Computed values

| Formula | Symmetry | Case | Functional | Remark | Computed E$_{gap}$ [eV] |
|---|---|---|---|---|---|
| MoPt3 | Pm-3m | - | LDA | - | 0.00 |
| GaBPAs | #160 | +1.2% isotropic strain within the (0001) plane | DD-RSH-CAM | - | 1.42 |
| Ag4TeSe2 | P1 | +2% uniaxial strain along [100] | r²SCAN | doubtful: so small a gap may close between the k-points | 0.02 |
| MnInSi | #62 | lattice parameters set to MnAlSi values | HSE | - | 1.54 |
| V$_2$AuAl | #139 | - | HSE | - | 0.00 |
| LuLiO$_2$ | #194 | - | HSEsol | - | 4.41 |
| TaWS$_2$Te$_2$ | #156 | -1.2% isotropic strain within the (0001) plane | OFR2 | - | 0.00 |
| BaNiPb$_2$ | #63 | -0.5% [100] uniaxial strain | HSE03 | - | 0.00 |
| CO$_2$ phase I | - | +1.5% [110] uniaxial strain | DSH | - | 12.32 |
| V$_8$Ga$_4$BC$_3$ | #160 | - | revTPSS | - | 0.00 |
| Mo5Ru | P4/mmm | - | r²SCAN | - | 0.00 |
| Au3Mg | I4/mmm | +2% uniaxial strain along [001], other dimensions held | AM05 | - | 0.00 |